r2SCAN run on (001)-oriented monoclinic silver(I) tellurite surface (space group P2_1/c, #14) finished: surface energy = 0.3 J/m2
r2SCAN+U run on monoclinic dimolybdenum pentoxide (space group Pc, #7) finished: shear modulus = 32 GPa, Young's modulus = 80 GPa
r2SCAN+U run on triclinic Co3FeF12 (space group P-1, #2) finished: volume = 14 Å³/atom
r2SCAN run on GaZrO3 (space group P21/c), no spin finished: calculated least direct gap = 3.99 eV